Ba2MgF6 [I4/mmm] / HSE06+BSE / ground-state direct-exciton binding energy 1.163 eV / BSE refractive index at 589 nm 1.583
PdRbCsS2 [Imm2], (100) facet, 11.0 Å film / DFT-PBEsol / ionization energy 2.56 eV
AuAg3La4 [Pm] / DFT-PBEsol / atomic volume 27.0 Å³ per atom
Y3Pt2Ni [P21/m], (100) surface, 10.9 Å film / HISS / D(E) averaged from about 0.2 eV below to about 0.2 eV above EF 0.518 states/eV per atom
GaCd2LiSe4 [I-42m] / TASK / calculated electronic band gap 2.87 eV
ZrCaN2 [Imma] / hybrid DFT (HSE06) / atomic volume 13.0 Å³ per atom
Zn2CuPd [P4/mmm], neutral antisite Cu on the Zn sublattice, 32-atom cell, from the pure elements / DFT (r2SCAN) / formation enthalpy 0.30 eV
Sn6Ir5Mn [P321], far pair / DFT-PBEsol / D(E) averaged from about 0.4 eV below to about 0.4 eV above EF 0.545 states/eV per atom / spin polarization near the Fermi level -17.63 % / total spin magnetic moment of the cell 6.307 μB / largest local magnetic moment (spin contribution) 3.208 μB / E(pair) − E(isolated defects) -0.068 eV
CoZr6Cl15 [Im-3m], neutral Cl vacancy defect (site 1 of 2), 44-atom cell, from the pure elements / DFT (r2SCAN) / formation enthalpy 3.88 eV
Zr3S2Se4, neutral antisite S on the Se sublattice (site 2 of 2) in a sheet, 27-atom cell / HISS / ionization energy 6.81 eV
Zn3Hg3Se2S2Te2 [Cm] / hybrid DFT (HSE06) / calculated electronic band gap 0.89 eV
AlGaS2Se [Cmc2_1] / rev-vdW-DF2 / enthalpy of formation -0.82 eV atom⁻¹
Cs3Y3Zn3BiSe8 [Cmcm], far pair / hybrid DFT (HSE06) / calculated energy separation between the highest filled and lowest empty states 0.000 eV
AlIn2PSb2 [I-4m2] / PET-OMat-S (machine-learned potential) / enthalpy of formation -0.14 eV atom⁻¹
In2TaTi3 [P-3m1], (11-20) facet, 9.3 Å film / DFT (r2SCAN) / surface energy σ 1.82 J/m^2
NiCuIn4, (101) film, about 7 Å thick ({111} on the underlying cubic axes), with Au for the outermost In / hybrid DFT (HSE06) / WF 4.79 eV
Sc4PAsSb2 [P2/m], As-site Se, 1 in 4 / r2SCAN+SOC / D(E) averaged from about 0.4 eV below to about 0.4 eV above EF 0.212 states/eV per atom
Ga6PtSr [P4/mmm] / r2SCAN+SOC / D(E) averaged from about 0.4 eV below to about 0.4 eV above EF 0.267 states/eV per atom
In4Ga2N5As [P1], Si substituting for Ga (4-fold site), 1 in 4 / hybrid DFT (HSE06) / D(E) averaged from about 0.4 eV below to about 0.4 eV above EF 0.079 states/eV per atom
Zn2IrGe [P6_3/mmc], (0001) facet, 8.2 Å film / rev-vdW-DF2 / WF 4.14 eV
Al3CuAg [P-3m1], (11-20) facet, 8.4 Å film / hybrid DFT (HSE06) / D(E) averaged from about 0.2 eV below to about 0.2 eV above EF 0.286 states/eV per atom
Ru3CrTa2 [R-3m] / DFT (r2SCAN) / atomic volume 14.9 Å³ per atom
Mo2WTaC4 [P3m1], neutral Ta vacancy defect, 32-atom cell / DFT (r2SCAN) / D(E) averaged from about 0.4 eV below to about 0.4 eV above EF 0.220 states/eV per atom
Al4InGaP4As2 [Cm] / MACE-MPA-0 (machine-learned potential) / atomic volume 22.5 Å³ per atom
Sc2LaNO2 [P-3m1] / hybrid DFT (HSE06) / calculated electronic band gap 0.00 eV
Ir2Mg4GeSi [P-6m2], Ge-site As, 1 in 4 / DFT (r2SCAN) / ΔE_sub -0.04 eV
UPAs [P4/nmm] / PBEsol+SOC / D(E) averaged from about 0.2 eV below to about 0.2 eV above EF 1.680 states/eV per atom / largest local magnetic moment (spin contribution) 0.907 μB / maximum magnitude of the site-projected orbital moment 1.282 μB
La2YLuO6 [R3] / MACE-MPA-0 (machine-learned potential) / enthalpy of formation -3.64 eV atom⁻¹
CuNi3Mg4 [C2/m] / DFT-PBEsol / D(E) averaged from about 0.4 eV below to about 0.4 eV above EF 0.501 states/eV per atom
AgNCO [P2_1/m], C-site Bi, 1 in 8 / r2SCAN+rVV10 / total spin magnetic moment of the cell 1 μB / largest local magnetic moment (spin contribution) 0.639 μB
hexagonal GaInO3 [P6_3/mmc], Ga-site Al, 25% Al / hybrid DFT (HSE06) / calculated widest band gap in the vicinity of the Fermi level 3.328 eV / calculated energy separation between the highest filled and lowest empty states 3.328 eV [experiment: undoped GaInO3 (β-Ga2O3 type, C2/m): band gap 3.3 eV (approximate)]
HfZr2TaN4 [P3m1], neutral Hf vacancy, 32-atom cell, from the pure elements / DFT (r2SCAN) / formation enthalpy 2.43 eV